Simulation summary

InAlPt2Ta2 (P-4m2, tetragonal)
functional: DFT-PBEsol
B0: 183 GPa

Ti5Ge3N (P63/mcm, hexagonal), N_Ge[0], 36-atom cell, from the pure elements
functional: DFT-r2SCAN
energy of formation: 1.27 eV

(0 1 0) CuLaO3 surface (Ama2, orthorhombic), 12.7 Å film
functional: MACE-MPA-0 (machine-learned potential)
γ_surf: 0.95 J/m^2

(0001) Rh3Ru surface (P63/mmc, hexagonal), 4.3 Å film
functional: rev-vdW-DF2
remark: doubtful
density of states N(E) averaged over approximately EF ± 0.2 eV: 1.948 states/eV per atom

MnCu4S5 (I-4), (100) surface, 12.1 Å film
functional: DFT-PBEsol
work function φ: 5.54 eV

In2MnS2Se2 (Cm, monoclinic), Bi_Mn, 1 in 4
functional: DFT (LDA)
density of states N(E) averaged over approximately EF ± 0.4 eV: 0.223 states/eV per atom
near-EF spin polarization: -5.29 %
total magnetic moment per cell: 4.862 μ_B
highest spin moment of any atom: 4.385 μ_B

Ag8Ge, (100) film, about 9 Å thick, with Zn for the outermost Ag
functional: DFT-r2SCAN
calculated E_gap: 0.00 eV

SnTaTi (I4/mmm, tetragonal)
functional: DFT-r2SCAN
lattice parameter a: 3.985 Å
lattice constant c: 14.72 Å
volumetric mass density: 9.877 g/cm³
average nearest-neighbor distance: 2.813 Å
shortest nearest-neighbor distance: 2.810 Å

La6SeSO6 (R3, rhombohedral)
functional: SevenNet-0 (machine-learned potential)
enthalpy of formation: -3.10 eV/atom

Cd6Se5Te (P31m, trigonal)
functional: bond-order (force field)
elastic constant C44: 12.70 GPa
νH: 0.344
aggregate compressional wave velocity VP: 3.301 km s⁻¹
transverse sound velocity vt of the polycrystalline aggregate: 1.611 km s⁻¹
θD from elastic constants: 176.4 K

Pt7Pd5Sc2Mg2 (I-42m, tetragonal)
functional: WC
density of states N(E) averaged over approximately EF ± 0.4 eV: 0.800 states/eV per atom

Ag2CoNb4 (Cmmm, orthorhombic)
functional: DFT-r2SCAN
V/N: 16.5 Å3/atom

(1 1 0) Bi2In3Ba surface (C2/m, monoclinic), 10.6 Å film
functional: DFT-HSE06
remark: doubtful: it includes the strain energy of another functional's geometry
γ_surf: 0.33 J/m^2

ZnHgMg2S4 (P3m1, trigonal)
functional: DFT-r2SCAN
calculated E_gap: 1.57 eV

ScRhNi2B (P4/mmm), neutral O interstitial, 30-atom cell
functional: DFT-PBEsol
density of states N(E) averaged over approximately EF ± 0.4 eV: 0.507 states/eV per atom

(1 1 0) ZnAuLaCa surface (F-43m, cubic), 7.7 Å film
functional: DFT-r2SCAN
γ_surf: 0.83 J/m^2

(1 0 0) IrCs2FCl5 surface (I4mm, tetragonal), 3.6 Å film
functional: DFT-r2SCAN
electron affinity: 5.47 eV

Ir4LaB4 (P42/n, tetragonal)
functional: DFT-HSE06
remark: doubtful: it includes the strain energy of another functional's geometry
enthalpy of formation: -0.69 eV/atom

AlCu3Ag4 (P3m1, trigonal), Zn_Al, 1 in 4
functional: DFT-PBEsol
density of states N(E) averaged over approximately EF ± 0.4 eV: 0.281 states/eV per atom

Pb2CdSn2S5 (C2/m), neutral Sn-on-Pb antisite, 30-atom cell, from the pure elements
functional: DFT-PBEsol
energy of formation: 0.19 eV

Ag15Pt19Zn2 (Cm, monoclinic), middle pair
functional: DFT-PBEsol
remark: doubtful: the reference from which the result counts may be unsound
pair interaction energy (negative = attractive): -0.100 eV

BiSnAg (I4mm, tetragonal)
functional: DFT-PBEsol
remark: doubtful
average band velocity magnitude at EF: 8.750 10⁵ m/s

(11-20) AuCs5As2 surface (R-3m, rhombohedral), 9.2 Å film
functional: DFT-PBEsol
remark: doubtful: the gap is so narrow that the bands may be crossed or inverted
calculated direct band gap: 0.206 eV

GaTaSc (P4/nmm, tetragonal)
functional: DFT-PBEsol
V/N: 19.0 Å3/atom

NiCo2TiSi5 (P3m1, trigonal)
functional: DFT-r2SCAN
density of states N(E) averaged over approximately EF ± 0.4 eV: 0.390 states/eV per atom

Ti2GaAl3O10 (Cm, monoclinic)
functional: r2SCAN-L
remark: doubtful: it includes the strain energy of another functional's geometry
excess enthalpy over a mechanical mixture of Cmcm Al2TiO5 and Cmcm Ga2TiO5: 4.850 meV atom⁻¹

In3AlN4 (Pmn21), neutral In vacancy (site 2 of 3), 32-atom cell, from the pure elements
functional: DFT-PBEsol
energy of formation: 6.22 eV

FeCo4Ni4 (I4/mmm), (001) surface, 6.9 Å film
functional: DFT-HSE06
remark: doubtful: the run may have ended in a false, metastable or unconverged electronic or spin state
magnetic moment per atom: 1.60 μB/atom

(1 0 1) Sn4AuPt surface (P4/mmm, tetragonal), 15.2 Å film
functional: AM05
remark: doubtful: it includes the strain energy of another functional's geometry
γ_surf: 0.57 J/m^2

Ca2CdI6 (C2/m)
functional: r2SCAN+D3(BJ)-ATM
hole effective mass mh* harmonically averaged over directions: 0.771 mₑ

(0 1 0) Hf2Se3 surface (C2/c, monoclinic), 5.6 Å film
functional: DFT (LDA)
remark: doubtful
density of states N(E) averaged over approximately EF ± 0.2 eV: 0.638 states/eV per atom

Ru3Co2Cu (Amm2)
functional: DFT-HSE06
calculated E_gap: 0.00 eV